DFT results

| Formula | System | Method | Remark | Result |
|---|---|---|---|---|
| the aqueous cleavage of the Si-N bond of Si(NHSiH3)(NH2)2-NH2 (a cluster model of silicon nitride) by water (helped by H3PO4) | 3 further explicit waters, etchant at 1 mol/L, an alternative to the lowest path found, associative path | ωB97M-V/SMD//B3LYP-D4 | this method missed its lab check; ωB97M-V's Si-N barriers are far below those from measured etch rates | Gibbs energy of activation at 25 °C taken as the largest increase from the reactants or any preceding minimum 30.0 kJ mol⁻¹ |
| aqueous reaction of HCl with Si(NHSiH3)2(OH)–NHSiH3 (a molecular model of silicon nitride) to cleave the Si–N linkage | 1 mol dm⁻³ preassociated etchant, 3 further water molecules treated explicitly, direct adduct-free route, not the lowest-lying one located | ωB97M-V/C-PCM//B3LYP-D4 | this method missed its lab check; ωB97M-V's Si-N barriers are far below those from measured etch rates | Gibbs energy of activation at 25 °C taken as the largest increase from the reactants or any preceding minimum 48.8 kJ mol⁻¹ |
| the aqueous cleavage of the Si-Si bond of SiF-Si under the dimer of a nine-atom cage cut from Si(100) and capped with H (a cluster model of silicon) by F⁻ | 3 further explicit waters, etchant at 1 mol/L, associative path | ωB97M-V/SMD//B3LYP-D4 | this method missed its lab check; rough, as its top isn't a saddle | Gibbs energy of activation at 25 °C taken as the largest increase from the reactants or any preceding minimum 62.6 kJ mol⁻¹; per-bond log10 TST rate (rate in s⁻¹) for 1 M etchant at T = 25 °C 1.8; log10 of the dilute-limit bimolecular TST rate constant per bond in M⁻¹ s⁻¹ at 25 °C 1.8 |
| the aqueous cleavage of the Si-Si bond of SiH2(OH)-SiH(SiH3)2 (a cluster model of silicon) by water | 3 further explicit waters, in pure water, an alternative to the lowest path found, associative path | PBE0-D3(BJ)/SMD//B3LYP-D4 | this method missed its lab check | Gibbs energy of activation at 25 °C taken as the largest increase from the reactants or any preceding minimum 81.2 kJ mol⁻¹ |